Simulation summary

Q: What does r2SCAN+rVV10 give for Rb2Se(110) on a BaSnO3(110) substrate, lattice match 2?
A: The separation work is 0.943 J m-2, the shortest film–substrate distance is 2.77 Å and the interface dipole is -2.04 eV.

Task: estimate the r2SCAN+rVV10 result for La2Zr2O7(110) on a HoNiSb(110) substrate.
Answer: separation work 0.934 J m-2, shortest film–substrate distance 1.98 Å and interface dipole -1.64 eV